Computed values

Formula & Symmetry & Case & Functional & Remark & Result \\
\hline
gas-phase reaction CH3CH2NHCH3 → CH3NHCH2 + CH3 & - & - & ωB97M(2)//PBE0-D3(BJ) & - & ΔH_rxn at 298 K 347.2 kJ/mol \\
clean Si(001)-2×1 & - & reaction H2O(g) → OH* + H* (dissociative adsorption) at neighbouring atoms of two dimers in one row (bare Ge and bare Ge), 2.36 nm² cell & RPBE//r²SCAN+rVV10 & not checked against measurements; a state with two lone dangling bonds may have a lower, spin-polarized form & reaction energy relative to the separated reactants -0.38 eV \\
free-standing (1̄11) slab of monoclinic (P21/c) Hf₀.₅Zr₀.₅O₂ with 5 cation layers & - & Hf and Zr alternating plane by plane, 4 surface O swapped one-for-one for NH on each side of a cell of area 44 Å² & one-shot HSE06 on r²SCAN+rVV10 orbitals and geometries & this method missed its lab check; sensitive to the arrangement of H; the k-mesh can miss a band edge & ionisation energy from the bulk band edge (face with the higher vacuum level) 6.14 eV; ionisation energy from the bulk band edge (face with the lower vacuum level) 5.71 eV \\
α-cristobalite SiO2(101) with 4.9 single silanols per nm² & - & reaction O-SiMe3* + H → O-SiMe2(CH2)* + H2 (hydrogen abstraction by a radical; following O-H* + SiMe3(NMe2) → O-SiMe3* + HNMe2; the grafted Si is bonded to one O of the surface), 1.63 nm² cell & ωB97M-V//r²SCAN+rVV10 & not checked against measurements & E_a from the adsorbed state 0.46 eV; transition-state energy relative to the separated reactants 0.50 eV; barrier for the back reaction of the adsorbed products 0.57 eV; effective energy barrier including the desorption step (largest climb from any state to any later state) 0.50 eV \\
the gas-phase dissociative electron attachment e⁻ + Ta(NtBu)(OH)3 → Ta(NtBu)(OH)2 + OH⁻ & - & - & r²SCAN-D4//ωB97X-D3(BJ) & not checked against measurements & 0 K thermochemical limit for the reaction 3.76 eV \\
otherwise H-passivated (110) surface of Ge & - & band of the antisymmetric Ge-H stretch of GeH3 bonded to Ge (2 modes per cell) at the reacting site after the step GeH4(g) → GeH3* + H* (at two bonded surface atoms (bare Ge and bare Ge)), cell covering 1.4 square nanometres & r²SCAN+rVV10 & the product may have lower forms & ω_harm (lowest mode of the band) 2130 cm⁻¹; upper end of the band's harmonic frequency range 2159 cm⁻¹ \\
rearranged form of amorphous InGaZnO4 with OH, after replacing 5.2 OH per nm² by Cl & - & removal of one surface atom as GaCl3(g), 1.16 nm² cell & rev-vdW-DF2//r²SCAN+rVV10 & not checked against measurements; a rebuilt layer, which a real surface needn't reach; an upper bound; one patch of a glass that a learned potential made & lowest removal energy found among the sites, with any ligands supplied by the surface 4.25 eV \\
the gas-phase dissociation AlH2(tBu)⁺ → AlH(tBu)⁺ + H & - & - & ωB97M-V//ωB97X-D3(BJ) & not checked against measurements & ΔE of dissociation at 0 K 1.83 eV \\
amorphous Al₂O₃ with 7.2×10¹⁴ OH/cm² & - & reaction [C4H9O3P]H* + MoCl5 → [C4H9O3P]MoCl4* + HCl at a full inhibitor layer of butylphosphonic acid (bound by BuPO3H2 + OH* → PC4H10O3* + H2O; 5.4 per nm²), 1.11 nm² slab cell, gas phase at 10 Pa & transition-state theory on HSE06-D3(BJ)//r²SCAN+rVV10 & not checked against measurements; a chelated product may be lower; from a constrained structure, not a true saddle; one patch of a glass that a learned potential made; the reference layer relaxed to a lower form; the slab has a lower form; the true top may be higher; with estimated vibrations & log10(net TOF / s⁻¹) at 250 °C, without competing reactions -14.7; log10(net TOF / s⁻¹) at 400 °C, without competing reactions -12.0; log10(net TOF / s⁻¹) at 550 °C, without competing reactions -10.2 \\
SiH3I adsorbed on Si-terminated C54-TiSi2(111) precovered with 15.4 Si per nm² & - & 1.36 nm² cell & rev-vdW-DF2 & the layer is metastable & adsorbate Si–H bond length 1.49 Å; adsorbate Si–I bond length 2.47 Å \\
isolated Sr⁰–Lu⁰ atom pair & - & lowest electronic state found, unrestricted calculation & scalar-relativistic Hartree-Fock & unlike r2SCAN's & net number of unpaired spins at a separation of 2.4 Å 1; net number of unpaired spins at a separation of 2.6 Å 1; net number of unpaired spins at a separation of 2.8 Å 1; net number of unpaired spins at a separation of 3 Å 1 \\
rhombohedral yttrium oxyfluoride & R3̄m & point defect Taᵢ & HSE06 & a lower state may be missing; this method missed its lab check on levels & zero-phonon line (ZPL) for hole capture at q = +2 3.68 eV; reorganisation energy λ for hole capture by a centre of charge +2 0.79 eV; mean phonon energy ħω for hole capture at q = +2 61 meV; lower limit on the Huang–Rhys factor for hole capture by a center of charge +2 13.0; crossing-point barrier for nonradiative multiphonon hole capture by the center in charge state +2 2.63 eV; vertical emission energy for radiative hole capture by the +2 state 2.89 eV \\
cobalt aluminide (CoAl) & Pm3̄m & unsupported (110) film with a thickness of 0.8 nm, made, [001] transport, 4 ML slab, 300 K & r²SCAN on rescaled PBEsol geometries & not checked against measurements & ballistic-limit G/W 9.06 G₀/nm; ballistic conductance normalised to cross-sectional area 0.880 ×10¹⁵ S/m²; specific ballistic conductance (G/A) divided by its bulk value 2.11; relative conductivity σ/σ_bulk (constant-τ approximation, same τ for both) 1.66 \\
O-site vacancy in amorphous quaternary In–Ga–Zn–O, In:Ga:Zn = 3:1:2 & - & mean across sites & HSE06 & a learned potential made the glass; not checked against measurements & lowest vacancy hopping barrier for a single hop in the +2 charge state 0.62 eV \\
the fcc Cu(111) / 7 atomic planes of N-terminated rock-salt TiN(111) / fcc Cu(111) junction & - & listed from the bottom up, matched at 13:9:13 surface cells, strained by up to 1%, each crystal's close-packed rows turned from the last one's by 14° then 14°, the two leads twinned & r2SCAN & an idealized interface & areal Bader charge density of the bottom Cu 4.5 e/nm²; Bader charge per area on the TiN (positive = electron deficit) -9.0 e/nm²; net sheet charge density of the upper Cu (Bader partitioning) 4.5 e/nm² \\
bare Ru(0001) & - & reaction MoO2Cl2 → MoO2Cl2* (between the inhibitors) at a full inhibitor layer of butanethiol (bound by BuSH → C4H9S* + ½ H2; 5.7 per nm²), less one molecule per cell,, 1.57 nm² cell & optB88-vdW//r²SCAN+rVV10 & not checked against measurements & adsorbed-product state energy with respect to the isolated reactants -2.62 eV \\
amorphous indium-gallium oxide (3:1 In:Ga) & - & O atom (bonded to 3 In; 3.48 Å from the defect) at an O vacancy (charge 0; the missing O was bonded to 2 In and 1 Ga; nearest metals Ga at 1.6 Å, In at 2.2 Å, In at 2.6 Å, Ga at 3.0 Å and In at 3.6 Å) & HSE06 on r²SCAN geometries & such values missed their lab check; a learned potential made the glass & ¹⁷O NMR quadrupolar coupling parameter C_Q 5.72 MHz \\
single Si adatom on bare Ti-terminated TiN(111) & - & - & rev-vdW-DF2 & not checked against measurements; the program warned about an electronic state & adsorption energy relative to the free atom (negative = bound) -5.212 eV \\
4H-silicon carbide & - & point defect Tiᵢ, 4H polytype, charge 0, spin 1, about Cs symmetry, nucleus: Si with 4 C at 1.79 to 1.99 Å and 1 Ti at 2.22 Å, 2.22 Å from the atom with the most spin, mean of 2 alike & DD-PBE0 on HSE06 geometries & the ground state is unsure & Voronoi spin population of the atom 0.059 electrons \\
bare Ta(110) surface & - & etch step XeF2(g) → F (on 3 Ta) + XeF (on 3 Ta) (XeF2 breaking its Xe-F bond), simulation cell with a 1.23 nm² cross-section parallel to the surface & RPBE//r²SCAN+rVV10 & not checked against measurements & reaction energy from the separated reactants to the product -3.38 eV \\
thermal atomic layer deposition of WSi₂ from WBr₅ followed by SiH₂I₂ on the Si-terminated (112) surface of tetragonal WSi₂ & - & doses: 10 Pa for 2 s then 100 Pa for 10 s, with 5 s purges & a mean-field microkinetic model on optB88-vdW//rev-vdW-DF2 (worse than guessing on published processes) & this model missed its lab check; growth from the precursor alone may be false; some by-products' volatility is assumed; saturation is unsure, as dense layers rebuild the surface; no growth of WSi2; that may be false, as this functional puts deposition too far uphill; the outcome rests on a by-product's vapour pressure, which is very unsure & net number of Si atoms deposited per unit area per cycle at 200 °C 0.00 atoms/nm²; net number of W atoms deposited per unit area per cycle at 200 °C 0.00 atoms/nm² \\
oxygen vacancy near the a-SiO₂/a-InGaZnO₄ interface & - & interface 2, depth 1.2 Å into a-InGaZnO₄, 3 indium neighbors & HISS & one site in one model; the glass itself may hold the carrier; includes a wider rearrangement of the stack; not converged with the cell's size; a lower structure may be missing; the same calculation in HSE06 missed its lab check & thermodynamic transition level ε(+2/0) relative to the valence band maximum of amorphous InGaZnO₄ 2.69 eV \\
C₂H₅ on γ-phase TiAl(110) with Al termination & - & 1.37 nm² of surface per periodic cell & rev-vdW-DF2 & not checked against measurements; the surface itself rearranges; may be far too high, as forms that rebuild the surface were set aside & integral formation energy per adsorbate at 8.8 nm⁻², CH₄(g)/H₂(g) references 1.56 eV \\
carbon (C) & Fd3̄m & point defect Ga_C, total magnetization (μB): 2 for q = +1, 1 for q = 0 & DD-r²SCAN & such values missed their lab check & structural relaxation energy of the q = +1 state from the atomic positions of the q = 0 state 0.19 eV; Huang–Rhys factor in charge state +1, starting from the geometry of charge state 0 2.8; effective phonon energy ħΩ in charge state +1, along the +1/0 configuration coordinate 68 meV; structural relaxation energy of the q = 0 state from the atomic positions of the q = +1 state 0.24 eV; Huang–Rhys factor in charge state 0, starting from the geometry of charge state +1 2.9; effective phonon energy ħΩ in charge state 0, along the +1/0 configuration coordinate 83 meV \\
reaction C2* → 2 C* on Si-terminated MnP-type RhSi(011) (axes b < a < c) & - & - & rev-vdW-DF2 & the surface itself rearranges & d(C–C) at the saddle point for the bond being cleaved 1.83 Å; rigid-slab imaginary frequency at the first-order saddle point, given as a positive number 208 cm⁻¹; q_Bader(ads) at the TS -2.27 e; zero-point vibrational energy correction to the forward reaction barrier -0.08 eV \\
amorphous hydrogenated silicon carbonitride (a-SiCN:H) containing 39 at.% hydrogen (Si₃₆N₂₂C₂₈H₅₄ model) & - & reaction Si-C + H2O → Si-OH + H-C of one molecule with one Si-C bond, attack on Si bonded to 3 N and 1 C, cleaving one typical 1.89 Å bond to C that carries 2 H and 2 Si, at 107°, 110° and 115° to that bond & r²SCAN+rVV10 & this method missed its lab check on reaction energies; the glass is a bond-switching model & reaction energy relative to the gas-phase molecule and the pristine glass (negative = exothermic) 0.12 eV \\
nickel monoaluminide (NiAl) & Pm3̄m & - & r2SCAN & not checked against measurements & bulk ballistic conductance per unit area along [12̄1] at 300 K 1.05 ×10¹⁵ S/m² \\
a-Si₃N₄ with an areal density of 4.3 per nm² for NH₂ and 4.3 per nm² for NH & - & reaction [C6H5S]* + Ru(tmm)(CO)3 → [C6H5S]Ru(tmm)(CO)2* + CO (Ru(tmm)(CO)3 = tricarbonyl(trimethylenemethane)ruthenium) at a full inhibitor layer of benzenethiol (bound by PhSH + NH2* → C6H5S* + NH3; 3.4 per nm²), 1.16 nm² slab cell, gas phase at 10 Pa & transition-state theory on HSE06-D3(BJ)//r²SCAN+rVV10 & not checked against measurements; a higher saddle may lie on the way; an unconfirmed saddle; its edge-sharing tetrahedra may be unusually reactive; one patch of a glass that a learned potential made; the slab has a lower form; with estimated vibrations & log10 of the rate constant from the adsorbed state in s⁻¹ at 250 °C -17.0 \\
aluminum (Al) & Fm3̄m & Si-F complex (substitutional Si and off-center substitutional F on two Al sites), supercell with 108 lattice sites & RPBE on rescaled r²SCAN geometries & not checked against measurements; takes r2SCAN's k-mesh correction, which is too large for this functional; may include binding to the vacancy beside F; only an order of magnitude, with no vibrational entropy & base-10 logarithm of the mass-action constant for pair formation at 100 °C (dilute solution, concentrations per host atom) 1.9; base-10 logarithm of the mass-action constant for pair formation at 400 °C (dilute solution, concentrations per host atom) 1.6 \\
manganese at a Σ5 coincidence-site-lattice symmetric tilt boundary in fcc Cu, (310) plane and [001] tilt axis & - & substitutional at Cu site, 2.47 solute atoms/nm² & r2SCAN & - & closest Mn-Cu approach 2.63 Å; net Bader charge of the Mn solute atom 0.84 e; increase in normal expansion over the pure, solute-free grain boundary 0.04 Å; Mn solute magnetic moment 4.17 Bohr magnetons \\
bare Pt(111) surface & - & tricarbonyl(trimethylenemethane)ruthenium adsorbed, 1.07 nm² slab cell, gas phase at 10 Pa & transition-state theory on r²SCAN+rVV10 & its electronic state is in doubt; the adsorbed molecule has a nearly broken bond & log10 of the equilibrium fractional coverage by the intact molecule at 250 °C, ignoring reactions 0.0 \\
amorphous indium gallium zinc oxide with an atomic ratio of In:Ga:Zn = 1:2:1 & - & O atom (bonded to 1 In, 1 Ga and 2 Zn; 3.41 Å from the defect) at an O vacancy holding two H (charge +2; as one H on metal and a hydroxyl; the missing O was bonded to 1 In, 2 Ga and 1 Zn; nearest metals Zn at 1.8 Å, In at 2.0 Å, Ga at 2.4 Å, Ga at 2.8 Å and Ga at 3.2 Å) & LAK on r²SCAN geometries & such values missed their lab check; a learned potential made the glass; includes a lasting rearrangement of the glass & ¹⁷O NMR quadrupolar coupling parameter C_Q 3.16 MHz \\